Computed values

DFT (LDA) predicts that a (100)-oriented tetragonal NiBi4 surface (P4/nbm, no. 125) (9.7 Å thick film) has a work function of 3.76 eV.

DFT-PBEsol gives orthorhombic SrCa3Ge2 (Pmc21, no. 26) a lowest optical phonon at the zone centre (negative if imaginary) of 72.74 cm⁻¹.

r2SCAN+D3(BJ) predicts that a (11-20)-oriented rhombohedral InAl2B2As5 surface (R3m, no. 160) (7.6 Å thick film) has a surface energy of 0.61 J/m².

MACE-MPA-0 (machine-learned potential) predicts that Zn substituting for Pd in SrRhPdP2 (I-4m2) (1 in 5) has a substitution energy of 0.77 eV.

DD-r2SCANH gives a germanium-on-aluminum substitution in ScAlO3 perovskite (Pnma, no. 62) (12.5% Ge substitution) a calculated widest gap near the Fermi level of 4.748 eV, a calculated gap between filled and empty levels of 2.210 eV, a net spin moment of the cell of 1 μB and a largest spin moment on one atom of 0.313 μB.

DFT-r2SCAN predicts that TaTiSi2 (R-3m) has a volume of 16.7 Å³ per atom.

DFT-PBEsol gives tetragonal FeRhNi2 (I4/mmm, no. 139) a density of states within about 0.2 eV of the Fermi level of 0.923 states/eV per atom, a mean Fermi velocity of 2.501 10⁵ m/s, a spin polarisation near the Fermi level of -38.61 %, a shear modulus (Hill average) of 102.7 GPa, a Young's modulus (Hill average) of 267.9 GPa and an elastic constant C11 of 301.1 GPa.

r2SCAN+D3(BJ) predicts that a neutral missing nitrogen atom (site 5 of 6) in orthorhombic GaAl5N6 (Amm2, no. 38) (48-site supercell) has a calculated widest gap near the Fermi level of 2.233 eV and a calculated gap between filled and empty levels of 0.922 eV.